{"compound": "the gas-phase dissociation Ru(CO)2(NH3)⁺ → Ru(CO)(NH3) + CO⁺", "method": "ωB97M-V//ωB97X-D3(BJ)", "remark": "not checked against measurements; unsure, as CCSD(T) disagrees", "E_diss at 0 K [eV]": 9.56}
{"compound": "CrI2⁻(g) → CrI⁻(g) + I(g)", "method": "ωB97M-V//ωB97X-D3(BJ)", "remark": "not checked against measurements; a ground state's spin is unsure", "E_diss at 0 K [eV]": 4.08}